Formula; System; Method; Largest harmonic vibrational wave number ν̃ [cm-1]
triply charged cation [Fe(NH3)3(H2O)3]³⁺ in water; octahedral, spin multiplicity 6; B3LYP-D4/C-PCM with no outer waters; 3796
aqueous species Al(OH)(H2O)5²⁺; singlet state, octahedral geometry; B3LYP-D4/C-PCM with no outer waters; 3847